With r²SCAN+rVV10, we obtain for the reaction O-H* + O-SnI3* → (O)2SnI2* + HI (later ligand exchange; following O-H* + SnI4 → O-SnI3* + HI; the grafted Sn is bonded to one O and one OH of the surface) on hydroxylated rutile SnO2(110) with 4.7 terminal OH and 4.7 bridging OH per nm² (1.29 nm² cell) (remark: sensitive to the slab's thickness) a bond distance of the new Sn-O bond in the product state of 1.97 Å. With r²SCAN+rVV10, we obtain for the reaction O-H* + O-SnI3* → (O)2SnI2* + HI (later ligand exchange; following O-H* + SnI4 → O-SnI3* + HI; the grafted Sn is bonded to one O of the surface) on amorphous SiO2 with a surface OH density of 4.1 nm⁻² (1.45 nm² cell) (remark: one patch of a glass that a learned potential made) a final-state Sn–O bond length (new bond) of 1.99 Å.